First-principles data

With GGA-PBEsol, we obtain for the (010) surface of CeSi [Pnma] (3.8 Å film) an electronic density of states near the Fermi level (within about 0.2 eV) of 3.941 states/eV per atom, a spin polarization around the Fermi energy of 95.47 % and a largest single-site spin moment (m_max) of 0.879 μ_B.
With r2SCAN+SOC, we obtain for the (110) surface of Ta2Ru [P4/mmm] (9.0 Å film) a calculated E_gap of 0.00 eV.
With HSE, we obtain for BaRhO₆I (112̄0) [P312, no. 149] (10.5 Å thick film) a calculated E_gap of 2.37 eV.
Calculations on InGa4As5 [Cm] with r2SCAN+D3(BJ) yield an electron effective mass of 0.04 mₑ.
With r²SCAN, we obtain for a thin film exposing the (112̄0) face of SrAlSiH (thickness: approx. 8 Å) an electron affinity of 3.45 eV.
Calculations on potassium manganese chloride (100) [P4/mbm, no. 127] (3.4 Å thick film) with HSE03 (remark: not the ground state) yield an electron affinity of 2.58 eV.
Calculations on LaCo₂Pt₃ [Cmmm, no. 65] with r²SCAN yield an average volume per atom of 17.4 Å³ per atom.
Calculations on Ca4H2F2BrCl3 [Fmm2] with rVV10 yield an average volume per atom of 17.7 Å³ per atom.
With MACE-MPA-0 (machine-learned potential), we obtain for the (100) surface of TbNi2B2C [I4/mmm] (5.2 Å film) a γ_surf of 1.97 J/m^2.
Calculations on Mn₃Fe (101̄0) [P6₃/mmc, no. 194] (12.7 Å thick film) with GGA-PBEsol (remark: doubtful) yield a mean nearest-neighbour distance of 2.405 Å, a film thickness measured between the outermost atomic centers of 11.25 Å and a minimum interatomic distance of 2.392 Å.
With r2SCAN+D3(BJ)-ATM+SOC, we obtain for the (101) surface of Hf5PtZn4 [P4/mmm] (6.5 Å film) a work function Φ of 4.12 eV.
Calculations on Sb replacing S (SbS) in ordered MgS₀.₂₅Te₀.₇₅ [Pmn2₁, no. 31] (sublattice concentration 1/4) with HSE yield a calculated largest gap near EF of 1.695 eV, a calculated E_LUMO − E_HOMO of 1.014 eV, a cell spin magnetic moment of 1 μ_B and a largest single-site spin moment (m_max) of 0.444 μ_B.
With r2SCAN+rVV10, we obtain for BaLaNiRuO₆ [I4̄, no. 82] a largest single-site spin moment (m_max) of 1.773 μ_B.
Calculations on Si replacing C (SiC) in Ta₃CN₂ [P6̄m2, no. 187] (doped with 12.5% silicon) with GGA-PBEsol yield an electronic density of states near the Fermi level (within about 0.4 eV) of 0.427 states/eV per atom.
Calculations on an isolated sheet of PtOF₂ [Pca2₁, no. 29] (2 ML) with HSE06+D3 yield a cleavage energy Ecl of 0.24 J/m^2.
With optB86b-vdW, we obtain for Nb₂Al₃ [C2/m, no. 12] an electronic density of states near the Fermi level (within about 0.2 eV) of 0.489 states/eV per atom.
Calculations on Y4ZnC2Bi [P-6m2] with DFT-LDA yield an electronic density of states near the Fermi level (within about 0.2 eV) of 0.765 states/eV per atom.
Calculations on AcZnPO (100) [P4/nmm, no. 129] (10.2 Å thick film) with GGA-PBEsol yield a γ_surf of 0.95 J/m^2.
With SevenNet-l3i5 (machine-learned potential), we obtain for Ni₇PdSe₈ [P3̄m1, no. 164] a VRH shear modulus G of 18.21 GPa, an E_VRH of 52.26 GPa, a maximum zone-centre vibrational frequency of the computational cell of 256.2 cm-1, a PdSe–NiSe mixing energy (P63/mmc endmembers as reference) of 10.05 meV atom⁻¹, a ν_VRH of 0.435 and a longitudinal sound speed in the polycrystalline material of 4.581 km/s.
With r²SCAN, we obtain for Au₂Ag₃Zn₆ [C2/m, no. 12] an average volume per atom of 16.5 Å³ per atom.
Calculations on YB₂C [Pbam, no. 55] with GGA-PBEsol yield a B0 of 188 GPa.
Calculations on TaVRuAl [F4̄3m, no. 216] with r²SCAN yield an average volume per atom of 15.0 Å³ per atom.
With HSE, we obtain for Ag replacing W (AgW) in WAlO₄ [C2/m, no. 12] (sublattice concentration 1/8) a calculated largest gap near EF of 1.664 eV, a calculated E_LUMO − E_HOMO of 1.664 eV, a cell spin magnetic moment of 1 μ_B and a largest single-site spin moment (m_max) of 0.523 μ_B.
Calculations on La₄Pd₂Ag₅ (100) [P2/m, no. 10] (7.4 Å thick film) with GGA-PBEsol yield an electronic density of states near the Fermi level (within about 0.2 eV) of 0.722 states/eV per atom.
Calculations on Co₂Ni₈Zn (100) [C2/m, no. 12] (6.1 Å thick film) with HISS (remark: doubtful: the cells may be in different spin or electronic states, so their differences needn't come from the stated change) yield an electronic density of states near the Fermi level (within about 0.2 eV) of 0.178 states/eV per atom, a spin polarization around the Fermi energy of 15.86 % and a largest single-site spin moment (m_max) of 1.968 μ_B.
With GGA-PBEsol, we obtain for yttrium monocarbide (010) [C2/m, no. 12] (3.5 Å thick film) a γ_surf of 1.42 J/m^2.
Calculations on the (0001) surface of CoNi2Al4 [R-3m] (6.5 Å film) with SCAN+rVV10 yield an electronic density of states near the Fermi level (within about 0.2 eV) of 0.294 states/eV per atom.
With PET-OMat-S (machine-learned potential), we obtain for a neutral Co monovacancy (VCo) (next to 6 Co, 4 Cu and 2 Ni) in Co₄NiCu₃ [R3̄m, no. 166] (32-atom cell, chemical potentials of the pure elements) a formation energy E_f of 1.52 eV.
Calculations on a sheet of Nb2AgF12 [P-1] (2 layers) with r2SCAN+D3(BJ) yield a cleavage energy Ecl of 0.23 J/m^2.
With GGA-PBEsol, we obtain for Al₄GaN₃As₂ [P1, no. 1] a ΔEf of -0.69 eV/atom.
With DFT-LDA, we obtain for TiAl5 [C2/m] an electronic density of states near the Fermi level (within about 0.4 eV) of 0.636 states/eV per atom.
Calculations on Ta₃Si (100) [I4̄, no. 82] (10.2 Å thick film) with HSE (remark: doubtful: it includes the strain energy of another functional's geometry) yield a γ_surf of 2.99 J/m^2.